Q: What does r2SCAN give for Au on the Hg site in mercury chromium selenide [I4_1/amd] (1 in every 4 substituted)?
A: The a-axis lattice constant is 7.620 Å, the c-axis length is 10.79 Å, the mean distance between the dopant and its 4 nearest neighbours is 2.565 Å and the relative variation of the volume per atom is -1.329 %.

Task: estimate the rev-vdW-DF2 result for SrNiSn3 [I4mm].
Answer: near-Fermi-level density of states (DOS, window half-width ≈ 0.4 eV) 0.361 states/eV per atom

Task: estimate the PBEsol result for AgPd5Cd2 [I4/mmm].
Answer: mean atomic volume 16 Å³/atom

Task: estimate the r2SCAN result for a (010) thin film of FeCo5 (≈10 Å thick, Co → Ni substitution at the outermost Co sites).
Answer: net spin moment 1.7 μB/atom

Q: What does PBEsol give for Cr on the Ge site (site 2 of 2) in alpha-trigermanium tetranitride (1 in every 12 substituted) (remark: doubtful: two programs disagree under PBEsol)?
A: The highest spin moment of any atom is 1.521 μB.

Task: estimate the SevenNet-l3i5 (machine-learned potential) result for Cu on the Pd site (11-fold site) in Pd2P [P31m] (1 in every 18 substituted).
Answer: energy of substitution 0.5 eV

Task: estimate the HSE06 result for NaLi3Po4Se4S4 [C222].
Answer: calculated electronic band gap 0.0 eV

Q: What does HSE06 give for the Ag5Ga4 (110) surface [I4/mmm] (d_slab = 14.0 Å) (remark: doubtful)?
A: The near-Fermi-level density of states (DOS, window half-width ≈ 0.2 eV) is 0.270 states/eV per atom.

Task: estimate the r2SCAN result for the (001) surface of ScCuGa2 [Cmcm] (9.5 Å film).
Answer: work function Φ 4.4 eV

Task: estimate the EAM (force field) result for FeNi4 [I4/m].
Answer: B_0 164 GPa

Q: What does HSE03+SOC give for Ta3Nb3B8 [P-1]?
A: The near-Fermi-level density of states (DOS, window half-width ≈ 0.4 eV) is 0.254 states/eV per atom.

Q: What does PBEsol give for Ti6PdSb [Pm-3]?
A: The formation energy is -0.4 eV per atom.

Q: What does PBEsol give for the (100) surface of MgNi2Si2 [I4/mmm] (5.7 Å film)?
A: The work function Φ is 4.5 eV.

Q: What does LDA give for a neutral Hg vacancy in Be2CdHgTe4 [I-4] (40-atom cell, μ_i = μ_i(pure element)) (remark: doubtful: it includes the strain energy of another functional's geometry)?
A: The E_f is 2.4 eV.

Q: What does PBEsol give for Pt6Ag3AuCu4 [P1]?
A: The mean atomic volume is 14 Å³/atom.

Q: What does r2SCAN+rVV10 give for Si substituting for Al in Y2InAlN4 [Pm] (1 in 4) (remark: doubtful)?
A: The energy of substitution is 1.1 eV.

Q: What does r2SCAN give for CoCu2Al3 [P3m1]?
A: The a-axis lattice constant is 2.720 Å, the c-axis length is 12.20 Å, the crystal density is 5.672 g/cc, the average nearest-neighbor distance is 2.499 Å and the smallest interatomic separation is 2.449 Å.

Q: What does HSE06 give for Rb2Co2NiS4 [Fmmm]?
A: The a-axis lattice constant is 5.871 Å, the unit-cell edge length b is 9.934 Å and the c-axis length is 14.18 Å.

Q: What does r2SCAN give for Ir2RhSn4 [P1]?
A: The near-Fermi-level density of states (DOS, window half-width ≈ 0.4 eV) is 0.501 states/eV per atom and the Rh3Sn4–Ir3Sn4 mixing energy (C2/m endmembers as reference) is -3.097 meV atom⁻¹.

Q: What does PBEsol give for Ba6NiAu [P-31c]?
A: The formation energy is -0.2 eV per atom.

Q: What does PBEsol give for a neutral Mo vacancy in D022 MoNi3 [I4/mmm] (36-atom simulation cell)?
A: The near-Fermi-level density of states (DOS, window half-width ≈ 0.4 eV) is 0.804 states/eV per atom.

Task: estimate the r2SCAN result for ZnSiAsP [I2_12_12_1].
Answer: elastic Debye temperature θ_D 441.2 K

Task: estimate the r2SCAN result for the PdNiIn2 (110) surface [Fm-3m] (d_slab = 9.0 Å).
Answer: average nearest-neighbor distance 2.686 Å, film thickness measured between the outermost atomic centers 7.091 Å and smallest interatomic separation 2.596 Å

Q: What does PET-OMAD-S (machine-learned potential) give for Sr2CaAu [Pnma]?
A: The B_0 is 22 GPa.